| compound | system | method | remark | nearest-neighbor distance of Sn [Å] |
|---|---|---|---|---|
| an extra Sn atom in phosphosilicate glass with one P to eight Si | charge 0, mean over cells' lowest sites | r2SCAN meta-GGA | this method missed its lab check; the glass is a bond-switching model | 2.03 |
| single interstitial Sn atom in a-SiOCN:H with 11% H | charge 0, mean over cells' lowest sites | r2SCAN meta-GGA | this method missed its lab check; the glass is a bond-switching model | 1.93 |